Simulation summary

* NaHgP (space group P6_3mc, hexagonal): PET-MAD-S 1.6 (machine-learned potential) formation energy -0.24 eV/atom
* InAsO4 (space group Cmmm, orthorhombic): DFT-r2SCAN formation energy -1.44 eV/atom [expt.: InAsO4 (phase not stated): formation enthalpy -233.8 kcal/mol, or -1.69 eV/atom (298 K)]
* SnO2 (space group P6_222, hexagonal): RPBE formation energy -1.00 eV/atom [expt.: SnO2 (rutile, P42/mnm): formation enthalpy -138.8 kcal/mol]
* In2GaV2Sb5 (space group Imm2, orthorhombic): DFT-PBE formation energy 0.18 eV/atom
* In3AlGaP5 (space group Cm): MACE-MPA-0 (machine-learned potential) formation energy -0.34 eV/atom
* Zr3Co3Ge2Si (space group P-6, hexagonal): DFT (LDA) (remark: doubtful: it includes the strain energy of another functional's geometry) formation energy -0.80 eV/atom
* Pb4Nb2O9 (space group P-3m1): DFT-PBE formation energy -1.84 eV/atom
* EuZnTe2 (space group R-3m, rhombohedral): DFT-PBE formation energy -0.83 eV/atom
* GeSiCSn (space group Pmm2): DFT (LDA) (remark: doubtful: it includes the strain energy of another functional's geometry) formation energy 0.44 eV/atom
* Bi4S3Se3, sheet: PBE+D3 (remark: doubtful: it includes the strain energy of another functional's geometry) formation energy -0.27 eV/atom
* TaWN2 (space group Imm2, orthorhombic): LAK (remark: doubtful: it includes the strain energy of another functional's geometry) formation energy -0.67 eV/atom
* TaPdGe (space group P4/nmm): DFT (LDA) (remark: doubtful: it includes the strain energy of another functional's geometry) formation energy -0.23 eV/atom
* Nb4VC2N3 (space group P-6m2): MACE-MPA-0 (machine-learned potential) formation energy -0.69 eV/atom
* GeSiO4 (space group Pmmm): DFT-PBE formation energy -2.07 eV/atom
* Al8P7N (space group R3m): DFT-r2SCAN (remark: doubtful: it includes the strain energy of another functional's geometry) formation energy -0.71 eV/atom
* NaLiAl2O4 (space group C2221): optB88-vdW formation energy -2.91 eV/atom
* Cd5S2SeTe2 (space group R3m, rhombohedral): PET-MAD-S 1.6 (machine-learned potential) formation energy -0.68 eV/atom
* WTa2N3 (space group P-6m2, hexagonal): DFT-PBE (remark: doubtful: it includes the strain energy of another functional's geometry) formation energy -0.76 eV/atom
* TaZn3 (space group Pm-3m, cubic): MACE-MPA-0 (machine-learned potential) formation energy -0.06 eV/atom
* HfGe2SiO8 (space group Pmmm, orthorhombic): DFT-PBEsol formation energy -2.37 eV/atom
* B3N2Sb (space group C2/m): r2SCAN+rVV10 (remark: doubtful: it includes the strain energy of another functional's geometry) formation energy -0.36 eV/atom
* ordered Bi2Te0.5Se0.5 (space group P-3m1, trigonal): DFT-PBE (remark: doubtful: it includes the strain energy of another functional's geometry) formation energy -0.10 eV/atom
* KSb2NbO6 (space group P4mm): r2SCAN+rVV10 (remark: doubtful: it includes the strain energy of another functional's geometry) formation energy -1.81 eV/atom
* TiTaSi4 (space group P21/m), P21/m order with 67% unlike pairs: DFT-PBE (remark: doubtful: it includes the strain energy of another functional's geometry) formation energy -0.40 eV/atom
* ordered RuGe0.25Si0.75 (space group R3, rhombohedral): DFT-PBE formation energy -0.53 eV/atom
* BaSrHf2O6 (space group I-42m): MACE-MPA-0 (machine-learned potential) formation energy -3.53 eV/atom
* RbAsF6 (space group R-3, rhombohedral): SevenNet-l3i5 (machine-learned potential) formation energy -2.48 eV/atom
* PtNiCu4Ga4 (space group P4mm, tetragonal): DFT-PBE (remark: doubtful: it includes the strain energy of another functional's geometry) formation energy -0.12 eV/atom
* Ni2GeNb (space group Pmmn, orthorhombic): DFT-r2SCAN (remark: doubtful: it includes the strain energy of another functional's geometry) formation energy -0.30 eV/atom
* Sr2ZrTiO6 (space group P4/mcc, tetragonal): MACE-MPA-0 (machine-learned potential) formation energy -3.32 eV/atom
* Ti3NbSi8 (space group Cm, monoclinic): PET-OMat-S (machine-learned potential) formation energy -0.53 eV/atom
* Co3PdSi8 (space group Pmmm, orthorhombic): DFT (LDA) formation energy -0.52 eV/atom